First-principles data

LaNiSi (space group I4<sub>1</sub>md, #109), -3% biaxial strain in (001), no Poisson relaxation by PBEsol -> density of states within about 0.2 eV of the Fermi level 0.714 states/eV per atom
W<sub>3</sub>MoSe<sub>8</sub> (space group P-6m2, #187), (0001) plane strained biaxially by -1% by GFN1-xTB (tight binding) -> hole mass (harmonic mean over directions) 0.870 m_e, energy relative to the unstrained cell 2.237 meV/atom, mean in-plane stress, positive in tension -1.939 GPa